[r2SCAN+rVV10] bare TaN(100) (cubic, distorted), MoO2Cl2 adsorbed on a full inhibitor layer of bis(dimethylamino)dimethylsilane (bound by SiMe2(NMe2)2 → SiC4H12N* + C2H6N*; 1.3 per nm²), 1.54 nm² periodic slab model (remark: its electronic state is in doubt; the ideal slab's distortion is peculiar to this cell): shortest distance from the molecule's O to the surface's Ta = 1.92 Å, shortest distance from the molecule's Mo to the surface's N = 1.90 Å, height of the precursor's Mo above the undisturbed layer's top heavy atom = -1.4 Å, net Bader charge of the adsorbed molecule = -1.64 e
[r2SCAN+rVV10] amorphous Ta₂O₅ surface bearing 4.7 OH groups per nm², H2O adsorbed on a full inhibitor layer of ethanol (bound by EtOH + OH* → C2H5O* + H2O; 4.7 per nm²), 1.27 nm² periodic slab model (remark: one patch of a glass that a learned potential made; the slab has a lower form): shortest distance from the molecule's O to the surface's Ta = 2.40 Å, shortest distance from the molecule's H to the surface's O = 1.98 Å, net Bader charge of the adsorbed molecule = 0.03 e